We ran PBEsol on HSE06 geometries on a Sc$_{\mathrm{Zr}}$-Ti$_{\mathrm{Zr}}$ pair in monoclinic zirconium(IV) oxide (P2$_{1}$/c) (charge 0, spin 1/2, about C1 symmetry, nucleus: Sc with 7 O at 2.12 to 2.34 Å, part of the defect, 2.19 Å from the atom with the most spin) (remark: not checked against measurements; a lower, rearranged state exists) and found that its C$_{Q}$(⁴⁵Sc) is 14.8 MHz.